Relaxed structures from a DFT study of the reaction SiF4(g) → SiF3* + F* (dissociative adsorption) at the two atoms of one dimer (bare Si and bare Si) on otherwise H-covered 3C-SiC(001)-2×1

They can include metastable forms and reference structures, such as a clean host or a free molecule. Learned potentials proposed many of the starting structures, and made any amorphous part.

A slab (C48F4H30Si65), relaxed in r2SCAN+rVV10 with the first 48 atoms held:
147
Lattice="12.311 0 0 0 12.311 0 0 0 25" pbc="T T F"
H 1.539 1.739 6
H 4.617 1.739 6
H 7.694 1.739 6
H 10.772 1.739 6
H 1.539 4.416 6
H 4.617 4.416 6
H 7.694 4.416 6
H 10.772 4.416 6
H 1.539 7.895 6
H 4.617 7.895 6
H 7.694 7.895 6
H 10.772 7.895 6
H 1.539 10.572 6
H 4.617 10.572 6
H 7.694 10.572 6
H 10.772 10.572 6
Si 1.539 1.21 7.393
Si 4.617 1.21 7.393
Si 7.694 1.21 7.393
Si 10.772 1.21 7.393
Si 1.539 4.946 7.393
Si 4.617 4.946 7.393
Si 7.694 4.946 7.393
Si 10.772 4.946 7.393
Si 1.539 7.365 7.393
Si 4.617 7.365 7.393
Si 7.694 7.365 7.393
Si 10.772 7.365 7.393
Si 1.539 11.101 7.393
Si 4.617 11.101 7.393
Si 7.694 11.101 7.393
Si 10.772 11.101 7.393
C 0 1.539 8.399
C 3.078 1.539 8.399
C 6.156 1.539 8.399
C 9.233 1.539 8.399
C 0 4.617 8.399
C 3.078 4.617 8.399
C 6.156 4.617 8.399
C 9.233 4.617 8.399
C 0 7.694 8.399
C 3.078 7.694 8.399
C 6.156 7.694 8.399
C 9.233 7.694 8.399
C 0 10.772 8.399
C 3.078 10.772 8.399
C 6.156 10.772 8.399
C 9.233 10.772 8.399
Si 3.09 0 9.527
Si 6.142 0 9.528
Si 9.245 0 9.526
Si 12.299 0 9.528
Si 3.09 3.078 9.458
Si 6.142 3.078 9.458
Si 9.247 3.077 9.454
Si 12.302 3.077 9.456
Si 3.09 6.156 9.529
Si 6.135 6.156 9.526
Si 9.242 6.156 9.525
Si 12.301 6.156 9.524
Si 3.091 9.233 9.458
Si 6.142 9.233 9.458
Si 9.247 9.234 9.454
Si 12.302 9.234 9.456
C 1.54 3.078 10.535
C 7.702 3.076 10.532
C 1.54 9.233 10.535
C 7.702 9.235 10.532
C 1.539 0 10.576
C 4.615 0 10.627
C 7.695 0 10.573
C 10.771 0 10.628
C 4.616 3.08 10.591
C 10.773 3.075 10.582
C 1.538 6.156 10.575
C 4.613 6.156 10.633
C 7.689 6.156 10.573
C 10.77 6.155 10.623
C 4.616 9.231 10.591
C 10.773 9.236 10.582
Si 1.54 1.552 11.625
Si 7.693 1.55 11.623
Si 1.54 4.605 11.625
Si 7.649 4.603 11.62
Si 1.541 7.706 11.625
Si 7.649 7.708 11.619
Si 1.54 10.759 11.625
Si 7.693 10.761 11.623
Si 4.616 1.551 11.719
Si 10.772 1.551 11.718
Si 4.615 4.608 11.732
Si 10.782 4.601 11.703
Si 4.615 7.703 11.732
Si 10.782 7.71 11.703
Si 4.616 10.76 11.719
Si 10.772 10.76 11.718
C 0.019 1.545 12.759
C 3.057 1.547 12.762
C 6.176 1.542 12.756
C 9.212 1.547 12.759
C 0.016 4.607 12.751
C 3.049 4.616 12.772
C 6.174 4.605 12.764
C 9.23 4.603 12.763
C 0.016 7.704 12.751
C 3.049 7.695 12.773
C 6.174 7.707 12.764
C 9.231 7.709 12.763
C 0.019 10.766 12.759
C 3.057 10.764 12.762
C 6.176 10.769 12.756
C 9.212 10.764 12.759
Si 8.644 6.156 13.533
Si 0.348 0 13.789
Si 2.73 0 13.791
Si 6.502 0 13.788
Si 8.883 0 13.79
Si 0.346 3.077 13.803
Si 2.728 3.078 13.812
Si 6.484 3.078 13.805
Si 8.865 3.068 13.814
Si 0.31 6.155 13.781
Si 2.713 6.155 13.814
Si 0.346 9.234 13.803
Si 2.728 9.233 13.813
Si 6.484 9.233 13.805
Si 8.866 9.243 13.814
Si 6.312 6.156 13.996
H 11.801 6.155 15.031
H 3.437 0 15.097
H 5.793 0 15.093
H 9.596 0 15.093
H 11.948 0 15.093
H 3.441 3.077 15.114
H 5.783 3.07 15.112
H 9.597 3.071 15.104
H 11.931 3.083 15.099
H 3.382 6.152 15.136
H 3.441 9.236 15.115
H 5.783 9.241 15.112
H 9.597 9.241 15.104
H 11.931 9.228 15.099
F 5.072 4.884 17.108
F 4.912 7.462 17.053
F 7.208 6.319 17.351
Si 5.674 6.227 17.629
F 5.484 6.249 19.183

A slab (C48F4H30Si65), relaxed in r2SCAN+rVV10 with the first 48 atoms held:
147
Lattice="12.311 0 0 0 12.311 0 0 0 25" pbc="T T F"
H 1.539 1.739 6
H 4.617 1.739 6
H 7.694 1.739 6
H 10.772 1.739 6
H 1.539 4.416 6
H 4.617 4.416 6
H 7.694 4.416 6
H 10.772 4.416 6
H 1.539 7.895 6
H 4.617 7.895 6
H 7.694 7.895 6
H 10.772 7.895 6
H 1.539 10.572 6
H 4.617 10.572 6
H 7.694 10.572 6
H 10.772 10.572 6
Si 1.539 1.21 7.393
Si 4.617 1.21 7.393
Si 7.694 1.21 7.393
Si 10.772 1.21 7.393
Si 1.539 4.946 7.393
Si 4.617 4.946 7.393
Si 7.694 4.946 7.393
Si 10.772 4.946 7.393
Si 1.539 7.365 7.393
Si 4.617 7.365 7.393
Si 7.694 7.365 7.393
Si 10.772 7.365 7.393
Si 1.539 11.101 7.393
Si 4.617 11.101 7.393
Si 7.694 11.101 7.393
Si 10.772 11.101 7.393
C 0 1.539 8.399
C 3.078 1.539 8.399
C 6.156 1.539 8.399
C 9.233 1.539 8.399
C 0 4.617 8.399
C 3.078 4.617 8.399
C 6.156 4.617 8.399
C 9.233 4.617 8.399
C 0 7.694 8.399
C 3.078 7.694 8.399
C 6.156 7.694 8.399
C 9.233 7.694 8.399
C 0 10.772 8.399
C 3.078 10.772 8.399
C 6.156 10.772 8.399
C 9.233 10.772 8.399
Si 3.09 0 9.528
Si 6.144 0 9.526
Si 9.246 0 9.527
Si 12.299 0 9.526
Si 3.087 3.077 9.456
Si 6.142 3.077 9.454
Si 9.246 3.078 9.458
Si 12.298 3.078 9.457
Si 3.088 6.156 9.525
Si 6.147 6.156 9.526
Si 9.253 6.156 9.527
Si 12.299 6.156 9.528
Si 3.087 9.234 9.456
Si 6.142 9.234 9.454
Si 9.246 9.233 9.458
Si 12.298 9.233 9.457
C 1.537 3.078 10.535
C 7.687 3.075 10.531
C 1.537 9.233 10.535
C 7.687 9.236 10.532
C 1.539 0 10.576
C 4.618 0 10.629
C 7.694 0 10.575
C 10.774 0 10.627
C 4.616 3.076 10.583
C 10.773 3.079 10.589
C 1.54 6.156 10.575
C 4.619 6.156 10.626
C 7.7 6.155 10.575
C 10.776 6.156 10.632
C 4.616 9.235 10.584
C 10.773 9.232 10.589
Si 1.538 1.552 11.624
Si 7.696 1.551 11.624
Si 1.536 4.605 11.625
Si 7.741 4.6 11.62
Si 1.536 7.707 11.625
Si 7.741 7.71 11.62
Si 1.538 10.759 11.624
Si 7.696 10.76 11.624
Si 4.617 1.551 11.719
Si 10.772 1.551 11.718
Si 4.605 4.601 11.706
Si 10.773 4.605 11.729
Si 4.605 7.71 11.706
Si 10.773 7.706 11.729
Si 4.617 10.76 11.719
Si 10.772 10.76 11.718
C 0.02 1.546 12.761
C 3.058 1.545 12.759
C 6.177 1.547 12.762
C 9.213 1.542 12.758
C 0.027 4.615 12.77
C 3.059 4.607 12.753
C 6.157 4.598 12.766
C 9.218 4.6 12.76
C 0.027 7.696 12.77
C 3.059 7.704 12.753
C 6.157 7.713 12.766
C 9.218 7.711 12.76
C 0.02 10.765 12.761
C 3.058 10.766 12.759
C 6.177 10.764 12.762
C 9.213 10.769 12.757
Si 6.749 6.155 13.515
Si 0.348 0 13.79
Si 2.729 0 13.789
Si 6.507 0 13.791
Si 8.888 0 13.788
Si 0.35 3.078 13.809
Si 2.731 3.078 13.803
Si 6.525 3.068 13.816
Si 8.907 3.079 13.806
Si 0.356 6.156 13.81
Si 2.753 6.156 13.782
Si 0.35 9.233 13.809
Si 2.73 9.234 13.803
Si 6.525 9.243 13.817
Si 8.907 9.232 13.806
Si 9.054 6.156 13.978
H 3.542 6.156 15.046
H 3.44 -0.001 15.093
H 5.794 0 15.095
H 9.596 0 15.093
H 11.952 0 15.096
H 3.456 3.084 15.1
H 5.794 3.072 15.109
H 9.609 3.075 15.113
H 11.95 3.075 15.113
H 11.987 6.156 15.129
H 3.456 9.227 15.1
H 5.795 9.238 15.109
H 9.609 9.236 15.113
H 11.95 9.237 15.113
F 5.967 6.147 16.031
F 7.864 7.457 17.146
F 7.88 4.864 17.152
Si 7.015 6.155 17.214
F 6.199 6.153 18.543
